r2SCAN+rVV10 gives an unsupported 6-cation-layer slab model of the rutile (P42/mnm) TiO2 (110) surface (2×1 lateral cell (38 Å²), no adsorbates, 1 substitutional Hf at Ti sites, dopants in the subsurface cation layer) (remark: not checked against measurements) a solution energy (taking up monoclinic HfO2 and giving off rutile TiO2) of 0.547 eV per Hf and an E_vac offset change vs. undoped film (dopant-side face − far face) of 0.28 eV.